pristine W(110), AlCl3 adsorbed, 1.13 nm² slab cell, gas phase at 10 Pa by transition-state theory on rev-vdW-DF2//r2SCAN+rVV10 (remark: this method missed its lab check on desorption) → log10 of the equilibrium fractional coverage by the intact molecule at 250 °C, ignoring reactions 0.0
pristine Ru(0001), HfCl4 adsorbed on a full inhibitor layer of ethanethiol (bound by EtSH → C2H5S* + ½ H2; 6.3 per nm²), less one molecule per cell,, 1.57 nm² slab cell, gas phase at 10 Pa by transition-state theory on rev-vdW-DF2//r2SCAN+rVV10 (remark: not checked against measurements; with estimated vibrations) → log10 of the equilibrium fractional coverage by the intact molecule at 250 °C, ignoring reactions -11.5
amorphous Al2O3 with 7.2 OH per nm², WF6 adsorbed, 1.11 nm² cell, gas at 10 Pa by transition-state theory on HSE06-D3(BJ)//r2SCAN+rVV10 (remark: not checked against measurements; includes a surface proton's move; one patch of a glass that a learned potential made; the slab has a lower form) → log10 of the equilibrium fractional coverage by the intact molecule at 250 °C, ignoring reactions 0.0
NH2/NH-terminated amorphous Si3N4 (4.3 NH2/nm², 4.3 NH/nm²), Ge2H6 adsorbed, 1.16 nm² slab cell, gas phase at 10 Pa by transition-state theory on HSE06-D3(BJ)//r2SCAN+rVV10 (remark: not checked against measurements; one patch of a glass that a learned potential made; the slab has a lower form) → log10 of the equilibrium fractional coverage by the intact molecule at 250 °C, ignoring reactions -6.5
pristine Cu(111), RuO4 adsorbed on a full inhibitor layer of ethanethiol (bound by EtSH → C2H5S* + ½ H2; 6.1 per nm²), 1.48 nm² slab cell, gas phase at 10 Pa by transition-state theory on r2SCAN+rVV10 (remark: not checked against measurements; each molecule is taken to wait as the bound ion; the adsorbed precursor is ionized, so this holds only at about one per cell; with estimated vibrations) → log10 of the equilibrium fractional coverage by the intact molecule at 250 °C, ignoring reactions -2.0
a-SiO2 with a surface OH coverage of 4.1 per nm², Mo(CO)6 adsorbed on a full inhibitor layer of trimethoxy(propyl)silane (bound by Si(nPr)(OMe)3 + H* → SiC5H13O2* + CH4O; 2.8 per nm²), 1.45 nm² slab cell, gas phase at 10 Pa by transition-state theory on HSE06-D3(BJ)//r2SCAN+rVV10 (remark: not checked against measurements; one patch of a glass that a learned potential made; the slab has a lower form; with estimated vibrations) → log10 of the equilibrium fractional coverage by the intact molecule at 250 °C, ignoring reactions -8.3
pristine Mo(110), MoO2Cl2 adsorbed on a full inhibitor layer of isopropanol (bound by iPrOH → C3H7O* + ½ H2; 3.9 per nm²), 1.54 nm² slab cell, gas phase at 10 Pa by transition-state theory on rev-vdW-DF2//r2SCAN+rVV10 (remark: not checked against measurements; with estimated vibrations) → log10 of the equilibrium fractional coverage by the intact molecule at 400 °C, ignoring reactions -8.7
a-HfO2 with a surface OH coverage of 6.7 per nm², bis(ethylcyclopentadienyl)ruthenium adsorbed on a full inhibitor layer of aniline (bound by aniline + OH* → C6H6N* + H2O; 4.2 per nm²), 1.19 nm² slab cell, gas phase at 10 Pa by transition-state theory on HSE06-D3(BJ)//r2SCAN+rVV10 (remark: not checked against measurements; one patch of a glass that a learned potential made; with estimated vibrations) → log10 of the equilibrium fractional coverage by the intact molecule at 250 °C, ignoring reactions -7.1
amorphous TiO2 with 4.1 OH per nm², MoO2Cl2 adsorbed on a full inhibitor layer of ethanol (bound by EtOH + OH* → C2H5O* + H2O; 4.1 per nm²), less one molecule per cell,, 1.46 nm² cell, gas at 10 Pa by transition-state theory on ωB97M-V//r2SCAN+rVV10 (remark: not checked against measurements; one patch of a glass that a learned potential made; with estimated vibrations) → log10 of the equilibrium fractional coverage by the intact molecule at 400 °C, ignoring reactions -3.7
bare TiN(100) surface, bis(ethylcyclopentadienyl)ruthenium adsorbed on a full inhibitor layer of butylamine (bound by BuNH2 → C4H10N* + ½ H2; 5.6 per nm²), less one molecule per cell,, 1.78 nm² slab cell, gas phase at 10 Pa by transition-state theory on optB88-vdW//r2SCAN+rVV10 (remark: not checked against measurements; with estimated vibrations) → log10 of the equilibrium fractional coverage by the intact molecule at 250 °C, ignoring reactions -4.3